{"formula": "AlBN2", "sg": "Pm", "case": "under biaxial strain of +1.5% in the (100) plane", "xc": "r2SCAN+rVV10", "lattice constant a [Å]": 3.124, "lattice constant b [Å]": 2.824, "lattice constant c [Å]": 4.490, "density [g/cm³]": 2.840, "mean distance to the nearest neighbour [Å]": 1.534, "shortest distance from N to its first shell of neighbours [Å]": 1.367}
{"formula": "Li4OBr2", "sg": "I4/mmm", "case": "+2.25% uniaxial strain along [110], other dimensions held", "xc": "r²SCAN", "remark": "without LO-TO splitting", "highest zone-center phonon frequency [cm-1]": 529}
{"formula": "ordered Ge0.2Si0.8", "sg": "I-4m2", "xc": "BLYP", "theoretical band gap [eV]": 0.8, "experiment": "Ge0.2Si0.8 (alloy, amorphous): optical gap = 1.62 eV (film, hydrogenated (a-Si1-xGex:H), glow discharge)"}
{"formula": "ordered In0.75Al0.25N", "sg": "R3m", "xc": "HSE", "theoretical smallest direct gap [eV]": 1.124}
{"formula": "aluminum niobate", "sg": "I-4m2", "xc": "HSE", "theoretical smallest direct gap [eV]": 3.208}
{"formula": "CuMoO4-III", "sg": "P-1", "case": "-3% biaxial strain in the (010) plane", "xc": "PET-OMat-S (machine-learned potential)", "remark": "not the ground state; without LO-TO splitting", "highest zone-center phonon frequency [cm-1]": 811}
{"formula": "yttrium ruthenium silicide (YRuSi)", "sg": "P4/nmm", "xc": "BEEF-vdW", "formation energy [eV/atom]": -0.8}
{"formula": "Ge4SSeTe2", "sg": "R3m", "case": "(0001) plane strained biaxially by -1.5%, remaining dimensions unchanged", "xc": "EV93", "theoretical smallest direct gap [eV]": 0.744}
{"formula": "V-Co-Ga compound VCo3Ga4", "sg": "P4/mmm", "xc": "MACE-MPA-0 (machine-learned potential)", "lowest optical phonon at the zone centre (negative if imaginary) [cm⁻¹]": 82.53}
{"formula": "Ca-Rh-Tl-Sn compound CaRh2TlSn", "sg": "I4mm", "case": "under 5 GPa", "xc": "r²SCAN", "lowest optical phonon at the zone centre (negative if imaginary) [cm⁻¹]": 62.78}
{"formula": "YLu3O8", "sg": "Cm", "xc": "r2SCAN+D3(BJ)-ATM", "mean electron effective mass [m_e]": 4.11}
{"formula": "La-Ga-Al compound LaGaAl", "sg": "P-6m2", "xc": "r²SCAN", "formation energy [eV/atom]": -0.7}
{"formula": "tin lead silicide (Sn8PbSi)", "sg": "I-4", "xc": "LDA", "density of states within about 0.2 eV of the Fermi level [states/eV per atom]": 0.026, "shear modulus (Hill average) [GPa]": 28.71, "Young's modulus (Hill average) [GPa]": 71.69, "elastic constant C11 [GPa]": 80.52, "elastic constant C12 [GPa]": 28.41, "elastic constant C13 [GPa]": 33.67}
{"formula": "Na2Ga2SSe3", "sg": "C2", "xc": "r²SCAN", "mean electron effective mass [m_e]": 0.26}
{"formula": "Ag4C2SO5", "sg": "Pm", "xc": "GGA-PBEsol", "remark": "doubtful", "mean electronic relative permittivity": 5.915, "long-wavelength refractive index (mean over directions)": 2.432}
{"formula": "EuAgSeF", "sg": "P4/nmm", "xc": "PBEsol+SOC", "net magnetic moment [μB/atom]": 1.7}
{"formula": "Rb2HgGeSe4", "sg": "I-42m", "case": "(100) plane strained biaxially by -1.5%, remaining dimensions unchanged", "xc": "GGA-PBEsol", "remark": "without LO-TO splitting", "highest zone-center phonon frequency [cm-1]": 266}
{"formula": "Cu-Ir compound CuIr3", "sg": "Cmmm", "case": "uniaxially strained by -1.2% along [100]", "xc": "HSE", "theoretical band gap [eV]": 0.0}
{"formula": "mercury lead bromide (HgPb2Br4)", "sg": "C2/m", "xc": "r²SCAN", "remark": "without LO-TO splitting", "highest zone-center phonon frequency [cm-1]": 127}
{"formula": "Ge2SiC", "sg": "P-4m2", "case": "uniaxially strained by +1.5% along [110]", "xc": "LDA", "volume [Å³/atom]": 16}
{"formula": "In2Al2NSb3", "sg": "R3m", "xc": "GAM", "volume [Å³/atom]": 29}
{"formula": "MnPtO4", "sg": "P-1", "xc": "r2SCAN+rVV10", "net magnetic moment [μB/atom]": 0.0}
{"formula": "MgZr2N", "sg": "R3m", "xc": "r²SCAN", "phonon-limited resistivity at 300 K [μΩ cm]": 32}
{"formula": "potassium gold hydride (KAuH2)", "sg": "R-3m", "xc": "HSE", "theoretical band gap [eV]": 4.1}